TbFe5P3 in Pnma by r2SCAN meta-GGA -> enthalpy of formation -0.63 eV atom⁻¹
Sc6IrSe2 in P-62m by r2SCAN meta-GGA -> enthalpy of formation -1.03 eV atom⁻¹
orthorhombic Cu2AgAu8 in Cmmm, #65 by r2SCAN meta-GGA -> enthalpy of formation 0.02 eV atom⁻¹
monoclinic Cs2KCu2Cl6 in C2/m, #12 by r²SCAN+U+rVV10 -> enthalpy of formation -1.55 eV atom⁻¹